DFT results

trigonal La2O2Te (lanthanum oxytelluride) (P-3m1) | DFT-HSE06 | formation energy: -3.1 eV/atom